Computed values

* aqueous oxidation of the Si-Sb bond of SiH2(OH)-SbH2 (a cluster model of antimony-doped silicon) by H2O2, 3 further explicit waters, etchant at 1 mol/L, multistep oxidation: r2SCAN-D4/SMD//B3LYP-D4 (remark: this method missed its lab check) complexation free energy at 25 °C (reactant complex minus separated reactants) 19.0 kJ/mol, ΔG of the first intermediate (adduct) vs. separated reactants at 25 °C 57.4 kJ/mol, free energy of the second transition state (Si–Sb bond breaking) relative to the isolated reactants at 25 °C 72.5 kJ/mol, Gibbs free energy of the second intermediate (bond cleaved, new group on the central atom) relative to the separated reactants at 25 °C 52.7 kJ/mol, Gibbs energy of the third transition state relative to the separated reactants (Sb-O forms, O-O breaks and H transfer, 25 °C) 47.4 kJ/mol, G_rel of the product complex (25 °C, reference: infinitely separated reactants) -403.6 kJ/mol
* aqueous-phase scission of the germanium–oxygen bond in GeCl(OH)2-OGeH3 (a molecular model for GeO2) by HF, 3 further explicit waters, etchant at 1 mol/L, associative path: PBE0-D3(BJ)/SMD//B3LYP-D4 (remark: this method missed its lab check) complexation free energy at 25 °C (reactant complex minus separated reactants) 13.6 kJ/mol, ΔG(separated reactants → TS1) for Ge-F formation with 2 H transfers at 25 °C 33.2 kJ/mol, ΔG of the first intermediate (adduct) vs. separated reactants at 25 °C 13.9 kJ/mol, ΔG of TS2 vs. separated reactants (H transfer, 25 °C) 15.9 kJ/mol, ΔG of the second intermediate vs. separated reactants (adduct, 25 °C) 15.8 kJ/mol, TS3 free energy vs. free reactants (Ge-O bond rupture, 25 °C) 37.3 kJ/mol
* the aqueous cleavage of the Ge-Si bond of Ge(SiH3)(OH)2-SiH3 (a cluster model of SiGe) by HF with acetic acid, 3 further explicit waters, etchant at 1 mol/L, its parts already together, associative path: r2SCAN-D4/SMD//B3LYP-D4 (remark: this method missed its lab check) complexation free energy at 25 °C (reactant complex minus separated reactants) 14.7 kJ/mol, ΔG(separated reactants → TS1) for Ge-F formation with 2 H transfers at 25 °C 67.8 kJ/mol, Gibbs free energy of the intermediate (adduct) relative to the separated reactants at 25 °C 35.8 kJ/mol, ΔG‡ of the second TS (Ge–Si scission with H transfer, 25 °C) measured from the separated reactants 131.9 kJ/mol, G_rel of the product complex (25 °C, reference: infinitely separated reactants) -15.1 kJ/mol
* the aqueous cleavage of the Si-N bond of Si(NH2)2-NH in the ring Si(NH2)2NH(SiH2NH)2 (a cluster model of silicon nitride) by water, 3 further explicit waters, in pure water, associative path: r2SCAN-D4/SMD//B3LYP-D4 (remark: this method missed its lab check) complexation free energy at 25 °C (reactant complex minus separated reactants) 6.7 kJ/mol, Gibbs free energy change at 25 °C from the separated reactants to transition state 1 (Si-O bond-forming step) 67.1 kJ/mol, ΔG of the first intermediate (adduct) vs. separated reactants at 25 °C -5.1 kJ/mol, ΔG of TS2 vs. separated reactants (H transfer, 25 °C) 18.7 kJ/mol, ΔG of the second intermediate vs. separated reactants (adduct, 25 °C) 21.0 kJ/mol, G_rel of the product complex (25 °C, reference: infinitely separated reactants) -53.4 kJ/mol
* reaction in water of the H2PO4⁻ anion with the silicon nitride model compound Si(NHSiH3)2(OH)-NHSiH3 to break the Si–N bond, 3 further explicit waters, etchant at 1 mol/L, associative path: r2SCAN-D4/SMD//B3LYP-D4 (remark: this method missed its lab check) complexation free energy at 25 °C (reactant complex minus separated reactants) 7.6 kJ/mol, ΔG‡(TS1) vs. separated reactants (Si–O formation + H transfer, 25 °C) 45.9 kJ/mol, ΔG of the first intermediate (adduct) vs. separated reactants at 25 °C 29.5 kJ/mol, ΔG of the second intermediate vs. separated reactants (adduct, 25 °C) 15.9 kJ/mol, free energy of the second transition state (Si–N bond breaking) relative to the isolated reactants at 25 °C 23.4 kJ/mol, G_rel of the product complex (25 °C, reference: infinitely separated reactants) -38.2 kJ/mol
* the aqueous cleavage of the Si-N bond of SiH-NH at a corner of the cage Si4(NH)6, whose other corners bear H (a cluster model of silicon nitride) by F⁻, 3 further explicit waters, etchant at 1 mol/L, associative path: LC-ωPBE-D3(BJ)/SMD//B3LYP-D4 (remark: this method missed its lab check) complexation free energy at 25 °C (reactant complex minus separated reactants) 30.3 kJ/mol, Gibbs free energy change at 25 °C from the separated reactants to transition state 1 (Si-F bond-forming step) 53.7 kJ/mol, ΔG of the first intermediate (adduct) vs. separated reactants at 25 °C 35.4 kJ/mol, ΔG of TS2 vs. separated reactants (H transfer, 25 °C) 48.3 kJ/mol, ΔG of the second intermediate vs. separated reactants (adduct, 25 °C) 39.6 kJ/mol, G_rel of the product complex (25 °C, reference: infinitely separated reactants) -43.7 kJ/mol
* aqueous cleavage of the Sn-O bond of Sn(OH)3-OZn(OH)(H2O)2 (a cluster model of an oxide of In, Ga, Zn or Sn, such as IGZO or ITO) by HCl, 3 further explicit waters, etchant at 1 mol/L, its parts already together, a path on which the metal first binds the new group: ωB97M-V/C-PCM//B3LYP-D4 (remark: this method missed its lab check; includes the metal's uptake of water; the metal may hold too few waters; forms with a further bridge, which can be much lower, were left out) complexation free energy at 25 °C (reactant complex minus separated reactants) -147.1 kJ/mol, Gibbs free energy change at 25 °C from the separated reactants to transition state 1 (Sn-Cl bond-forming step) -129.1 kJ/mol, Gibbs free energy change from the separated reactants to the bond-intact intermediate bearing a new non-water ligand on the metal center at 25 °C -172.7 kJ/mol, free energy of the second transition state (Sn–O bond breaking) relative to the isolated reactants at 25 °C -108.3 kJ/mol, G_rel of the product complex (25 °C, reference: infinitely separated reactants) -128.7 kJ/mol
* aqueous reaction of the HF2⁻ anion with Zn(OH)(H2O)2-OZn(OH)(H2O)2 (a model cluster for oxides of In, Ga, Zn or Sn, including IGZO and ITO) that breaks the Zn-O bond, 3 further explicit waters, etchant at 1 mol/L, a path on which the metal first binds the new group: LC-ωPBE-D3(BJ)/SMD//B3LYP-D4 (remark: this method missed its lab check; includes the metal's uptake of water; the metal may hold too few waters; forms with a further bridge, which can be much lower, were left out) complexation free energy at 25 °C (reactant complex minus separated reactants) -29.5 kJ/mol, Gibbs free energy change at 25 °C from the separated reactants to transition state 1 (Zn-F bond-forming step) -11.0 kJ/mol, Gibbs free energy change from the separated reactants to the bond-intact intermediate bearing a new non-water ligand on the metal center at 25 °C -29.4 kJ/mol, Gibbs energy of the second transition state relative to the separated reactants (Zn-O forms and Zn-O breaks, 25 °C) 17.2 kJ/mol, G_rel of the product complex (25 °C, reference: infinitely separated reactants) -16.5 kJ/mol
* aqueous cleavage of the In-O bond of In(OH)2(H2O)-OGa(OH)2(H2O) (a cluster model of an oxide of In, Ga, Zn or Sn, such as IGZO or ITO) by H2O2 (keeping its O-O bond), 3 further explicit waters, etchant at 1 mol/L, a path on which the metal first binds the new group: ωB97M-V/C-PCM//B3LYP-D4 (remark: this method missed its lab check; includes the metal's uptake of water; the metal may hold too few waters; forms with a further bridge, which can be much lower, were left out) complexation free energy at 25 °C (reactant complex minus separated reactants) -53.9 kJ/mol, Gibbs free energy change at 25 °C from the separated reactants to transition state 1 (In-O bond-forming step) -41.2 kJ/mol, relative free energy ΔG of IM1 at 25 °C (bond still intact, new ligand other than water at the metal centre, separated reactants taken as zero) -57.9 kJ/mol, ΔG(TS2, 2 H transfers) vs. separated reactants at 25 °C -47.4 kJ/mol, ΔG of the second intermediate vs. separated reactants (bond intact, new ligand other than H2O on the metal, 25 °C) -67.1 kJ/mol, TS3 free energy vs. free reactants (In-O bond rupture, 25 °C) -8.8 kJ/mol
* aqueous oxidation of the Ge-H bond of GeH(GeH3)2-H (a cluster model of germanium) by H2O2 with HF, 3 further explicit waters, etchant at 1 mol/L, its parts already together, one-step oxidation: LC-ωPBE-D3(BJ)/SMD//B3LYP-D4 (remark: this method missed its lab check) complexation free energy at 25 °C (reactant complex minus separated reactants) 18.9 kJ/mol, Gibbs energy of the transition state relative to the separated reactants (Ge-O forms, H-O forms, Ge-H breaks, O-O breaks and H transfer, 25 °C) 164.0 kJ/mol, G_rel of the product complex (25 °C, reference: infinitely separated reactants) -350.2 kJ/mol
* splitting of the SiHF-Si bond by F⁻ at a (100)-type edge atom of a water-solvated ten-atom silicon cage with dangling bonds saturated by hydrogen, 3 further explicit waters, etchant at 1 mol/L, associative path: PBE0-D3(BJ)/SMD//B3LYP-D4 (remark: this method missed its lab check) complexation free energy at 25 °C (reactant complex minus separated reactants) 34.8 kJ/mol, ΔG of the first intermediate (adduct) vs. separated reactants at 25 °C 15.9 kJ/mol, Gibbs free energy of the second intermediate (bond cleaved, new group on the central atom) relative to the separated reactants at 25 °C 46.6 kJ/mol, Gibbs free energy of TS3 (Si-O bond formation) relative to the separated reactants at 25 °C 61.1 kJ/mol, relative free energy ΔG of the bond-cleaved intermediate Int3 bearing a new group on the centre at 25 °C (separated reactants taken as zero) 54.6 kJ/mol, fourth transition-state free energy with respect to infinitely separated reactants (hydrogen transfer, 25 °C) 58.3 kJ/mol
* aqueous cleavage of the Si-O bond of Si(CH3)3-OSi(OH)3 (a cluster model of a silylated oxide or low-k film) by HF with H3O⁺, 3 further explicit waters, etchant at 1 mol/L, its parts already together, direct path with no adduct: LC-ωPBE-D3(BJ)/SMD//B3LYP-D4 (remark: this method missed its lab check) complexation free energy at 25 °C (reactant complex minus separated reactants) 24.3 kJ/mol, relative Gibbs energy of the TS at 25 °C (Si-F formation, Si-O cleavage and 3 H transfers, separated reactants = 0) 97.5 kJ/mol, G_rel of the product complex (25 °C, reference: infinitely separated reactants) 17.6 kJ/mol